First-principles data

Ba3OSi (Pm-3m, cubic) was studied in SevenNet-0 (machine-learned potential), where its G_H equals 15.21 GPa, its aggregate Young's modulus Y (VRH) equals 40.61 GPa, its C11 equals 66.13 GPa, its C12 equals 28.63 GPa, its C44 equals 13.21 GPa and its polycrystalline Poisson's ratio ν (Hill average) equals 0.335.
Within LDA, TiZrN2 (P-6m2) (remark: doubtful) is found to have an average Fermi velocity of 4.338 10⁵ m/s.
An ultrathin sheet of BiInTe3 was studied in GGA-PBEsol, where its ⟨d_NN⟩ equals 2.986 Å, its thickness d from the bottommost to the topmost atom equals 7.193 Å, its lattice constant a equals 4.282 Å and its avg. 1NN shell distance (Te site) equals 3.063 Å.
Ge2MgO3 (P4mm, tetragonal) was studied in HSE06@PBE, where its calculated direct gap E_g,dir equals 2.399 eV.
Within LDA, GeSnO2 (P4mm) is found to have a calculated band-gap energy of 0.57 eV.
B2 RuAl (Pm-3m) (at 6 GPa) was studied in r²SCAN (remark: without LO-TO splitting), where its highest Γ-point phonon frequency equals 341 1/cm.
Within GGA-PBEsol, ordered Ge1.5Si1.5N4 (R-3m, rhombohedral) (uniaxial strain ε = +3.6% along [1-100]) (remark: doubtful) is found to have an energy difference ΔE with respect to the unstrained lattice of 18.02 meV atom⁻¹.
Within PET-OMAD-S (machine-learned potential), As4CaMgZn4 (P2/m, monoclinic) (biaxially strained by -3.6% in the (001) plane, cell otherwise fixed) is found to have an energy difference ΔE with respect to the unstrained lattice of 26.07 meV atom⁻¹ and an avg. in-plane stress (+ = tension) of -6.447 GPa.